[r2SCAN+rVV10] α-As2Te3 (C2/m, no. 12), Na replacing As (Na_{As}), on the 4i site with 3 Te neighbours at a mean 2.66 Å: nearest-neighbour Na–Te distance, charge state 0 = 3.12 Å, sodium displacement from the lattice site in the 0 charge state = 0.68 Å, nearest-neighbour Na–Te distance, charge state -2 = 3.08 Å, sodium displacement from the lattice site in the -2 charge state = 0.81 Å